DFT results

RbPBr$_{6}$ (C2/m) ((001) biaxial strain, ε = +1.5%) was studied in r2SCAN meta-GGA, where its ΔE vs. the undeformed cell equals 0.615 meV atom⁻¹ and its mean biaxial stress (tension positive) equals 0.176 GPa.